{"compound": "Mg2SnPbPAs3", "space_group": "P1, no. 1", "method": "MGGAC", "remark": "doubtful", "mean electron mass [electron masses]": 0.15}
{"compound": "CsCa4As3", "space_group": "P4/mmm, no. 123", "method": "MS0", "mean electron mass [electron masses]": 0.45}
{"compound": "InGa4Al3N8", "space_group": "R3m, no. 160", "method": "r²SCAN", "mean electron mass [electron masses]": 0.26}
{"compound": "Zn3HfTi2N6", "space_group": "C2/m, no. 12", "method": "r²SCAN", "remark": "doubtful", "mean electron mass [electron masses]": 0.77}